Simulation summary

Q: What does ωB97M-V/SMD//B3LYP-D4 give for the aqueous cleavage of the Si-Cl bond of Si(OSiH3)(OH)2-Cl (a cluster model of SiO2 with leftover Cl) by HF (3 further explicit waters, etchant at 1 mol/L, associative path) (remark: this method missed its lab check)?
A: The reactant complex (RC) electronic energy relative to infinitely separated reactants is -34.2 kJ mol⁻¹, the E_elec rel. to isolated reactants (TS1, Si-F formation, 2 × H transfer) is -15.2 kJ mol⁻¹, the electronic energy ΔE of the addition intermediate referenced to the free reactants is -54.1 kJ mol⁻¹, the electronic energy of the second transition state (Si–Cl bond breaking) with respect to the isolated reactants is -52.3 kJ mol⁻¹ and the ΔEel(separated reactants → product complex) is -94.0 kJ mol⁻¹.

Task: estimate the ωB97M-V/SMD//B3LYP-D4 result for the aqueous cleavage of the Si-O bond of Si(NHSiH3)2(OH)-OSiH3 (a cluster model of silicon oxynitride) by water (helped by H3PO4) (3 further explicit waters, etchant at 1 mol/L, associative path) (remark: this method missed its lab check).
Answer: reactant complex (RC) electronic energy relative to infinitely separated reactants -29.7 kJ mol⁻¹, ΔE‡_el (separated reactants → TS1, Si-O bond formation) -12.1 kJ mol⁻¹, relative electronic energy of the first intermediate (adduct, separated reactants = 0) -45.9 kJ mol⁻¹, ΔE(TS2, H transfer) relative to separated reactants -41.2 kJ mol⁻¹, INT2 (adduct) electronic energy relative to infinitely separated reactants -47.2 kJ mol⁻¹ and TS3 electronic energy (H transfer, vs. free reactants) -14.4 kJ mol⁻¹

Q: What does ωB97M-V/SMD//B3LYP-D4 give for the wet-etch step in which HF in water breaks the Ti-O bond of the TiO2 cluster model TiF3-OTi(OH)3 (3 further explicit waters, etchant at 1 mol/L, a path on which the metal first binds the new group) (remark: this method missed its lab check; includes the metal's uptake of water; the metal may hold too few waters; forms with a further bridge, which can be much lower, were left out)?
A: The reactant complex (RC) electronic energy relative to infinitely separated reactants is -78.1 kJ mol⁻¹, the E_elec rel. to isolated reactants (TS1, Ti-F formation, 2 × H transfer) is -62.6 kJ mol⁻¹, the ΔE_elec (separated reactants → INT, bond intact, new metal-bound group other than H2O) is -138.0 kJ mol⁻¹ and the ΔEel(separated reactants → product complex) is -117.0 kJ mol⁻¹.

Q: What does ωB97M-V/SMD//B3LYP-D4 give for the attack of water on Si(OH)3-OSn(OH)3 (a cluster representing tin silicate) that breaks the Si–O bond in aqueous solution (3 further explicit waters, in pure water, associative path) (remark: this method missed its lab check; includes the metal's uptake of water; the metal may hold too few waters; forms with a further bridge, which can be much lower, were left out)?
A: The reactant complex (RC) electronic energy relative to infinitely separated reactants is -107.2 kJ mol⁻¹, the electronic energy of TS1 (Si–O bond formation and H transfer) relative to the separated reactants is -39.5 kJ mol⁻¹, the electronic energy ΔE of the addition intermediate referenced to the free reactants is -72.5 kJ mol⁻¹, the electronic energy of the second transition state (Si–O bond breaking) with respect to the isolated reactants is -60.0 kJ mol⁻¹ and the ΔEel(separated reactants → product complex) is -90.5 kJ mol⁻¹.

Q: What does ωB97M-V/SMD//B3LYP-D4 give for the aqueous cleavage of the Zn-O bond of Zn(OH)(H2O)2-OZn(OH)(H2O)2 (a cluster model of an oxide of In, Ga, Zn or Sn, such as IGZO or ITO) by acetic acid (3 further explicit waters, etchant at 1 mol/L, a path on which the metal first binds the new group) (remark: this method missed its lab check; includes the metal's uptake of water; the metal may hold too few waters; forms with a further bridge, which can be much lower, were left out)?
A: The reactant complex (RC) electronic energy relative to infinitely separated reactants is -107.4 kJ mol⁻¹, the ΔE‡_el (separated reactants → TS1, Zn-O bond formation) is -101.2 kJ mol⁻¹, the ΔE_elec (separated reactants → INT, bond intact, new metal-bound group other than H2O) is -117.6 kJ mol⁻¹, the electronic energy of the second transition state (Zn–O bond breaking) with respect to the isolated reactants is -86.5 kJ mol⁻¹ and the ΔEel(separated reactants → product complex) is -105.7 kJ mol⁻¹.

Task: estimate the ωB97M-V/SMD//B3LYP-D4 result for the acid hydrolysis of the Si–Si bond in the silicon cluster model SiH2(SiH3)-SiH3 by H3O⁺ in aqueous solution (3 further explicit waters, etchant at 1 mol/L, direct path with no adduct) (remark: this method missed its lab check; probably too high, as the hydronium must stay beside the bond).
Answer: reactant complex (RC) electronic energy relative to infinitely separated reactants -19.3 kJ mol⁻¹, electronic energy of the transition state relative to the separated reactants (Si-O forms, Si-Si breaks and 2 H transfers) 124.2 kJ/mol and ΔEel(separated reactants → product complex) -70.4 kJ mol⁻¹

Q: What does ωB97M-V/SMD//B3LYP-D4 give for Ge–H bond oxidation in Ge(GeH3)(OH)2-H (germanium cluster model) by aqueous H2O2 (3 further explicit waters, etchant at 1 mol/L, one-step oxidation) (remark: this method missed its lab check)?
A: The reactant complex (RC) electronic energy relative to infinitely separated reactants is -44.4 kJ mol⁻¹ and the ΔEel(separated reactants → product complex) is -429.4 kJ mol⁻¹.

Task: estimate the ωB97M-V/SMD//B3LYP-D4 result for the aqueous WO2(OH)-OWO2OH + OH⁻ reaction (W–O cleavage, WO3 cluster model) (no further explicit waters, etchant at 1 mol/L, hydrolysis) (remark: this method missed its lab check; includes the metal's uptake of water; the metal may hold too few waters; with so few waters the separated reactants lie too high, so the etchant seems too reactive; forms with a further bridge, which can be much lower, were left out).
Answer: reactant complex (RC) electronic energy relative to infinitely separated reactants -183.2 kJ mol⁻¹, Eel(TS) − ΣE_el(isolated reactants) for W–O cleavage -168.8 kJ mol⁻¹ and ΔEel(separated reactants → product complex) -172.5 kJ mol⁻¹

Q: What does ωB97M-V/SMD//B3LYP-D4 give for the reaction of the F⁻ ion with Si(SiH3)2(OH)-H (a cluster model of Si) in water that breaks the Si-H bond (3 further explicit waters, etchant at 1 mol/L, associative path) (remark: this method missed its lab check)?
A: The reactant complex (RC) electronic energy relative to infinitely separated reactants is -45.5 kJ mol⁻¹, the ΔE‡_el (separated reactants → TS1, Si-F bond formation) is -29.5 kJ mol⁻¹, the electronic energy ΔE of the addition intermediate referenced to the free reactants is -39.8 kJ mol⁻¹, the electronic energy of the second transition state relative to the separated reactants (Si-H breaks and 2 H transfers) is 22.6 kJ/mol and the ΔEel(separated reactants → product complex) is -80.1 kJ mol⁻¹.

Q: What does ωB97M-V/SMD//B3LYP-D4 give for the reaction of Si(NH2)2F-NHSiH3 (SiN cluster model) with liquid water to break the Si-N bond (2 further explicit waters, in pure water, associative path) (remark: this method missed its lab check)?
A: The reactant complex (RC) electronic energy relative to infinitely separated reactants is -37.5 kJ mol⁻¹, the ΔE‡_el (separated reactants → TS1, Si-O bond formation) is -19.9 kJ mol⁻¹, the relative electronic energy of the first intermediate (adduct, separated reactants = 0) is -26.4 kJ mol⁻¹, the second-step (3 H transfers) transition-state electronic energy relative to the reactants at infinite separation is 10.3 kJ mol⁻¹, the INT2 (adduct) electronic energy relative to infinitely separated reactants is -99.1 kJ mol⁻¹ and the TS3 electronic energy (H transfer, vs. free reactants) is -27.2 kJ mol⁻¹.

Q: What does ωB97M-V/SMD//B3LYP-D4 give for the aqueous Si(CH2SiH3)2(OH)-CH2SiH3 + HF2⁻ reaction (Si-C bond broken, SiC or SiCO cluster model) (3 further explicit waters, etchant at 1 mol/L, associative path) (remark: this method missed its lab check)?
A: The reactant complex (RC) electronic energy relative to infinitely separated reactants is -39.5 kJ mol⁻¹, the ΔE‡_el (separated reactants → TS1, Si-F bond formation) is 10.6 kJ mol⁻¹, the electronic energy ΔE of the addition intermediate referenced to the free reactants is -3.0 kJ mol⁻¹, the ΔE(TS2, Si–C cleavage + H transfer) vs. separated reactants is 99.3 kJ mol⁻¹ and the ΔEel(separated reactants → product complex) is -135.0 kJ mol⁻¹.

Task: estimate the ωB97M-V/SMD//B3LYP-D4 result for the aqueous cleavage of the Si-H bond of Si(OH)-H on an edge of a ten-atom cage cut from silicon and capped with H, as on a (100) face (a cluster model of silicon) by OH⁻ (3 further explicit waters, etchant at 1 mol/L, associative path) (remark: this method missed its lab check).
Answer: reactant complex (RC) electronic energy relative to infinitely separated reactants -89.8 kJ mol⁻¹, ΔE‡_el (separated reactants → TS1, Si-O bond formation) -30.8 kJ mol⁻¹, electronic energy ΔE of the addition intermediate referenced to the free reactants -76.1 kJ mol⁻¹, electronic energy of the second transition state relative to the separated reactants (Si-H breaks and 2 H transfers) -21.5 kJ/mol and ΔEel(separated reactants → product complex) -134.0 kJ mol⁻¹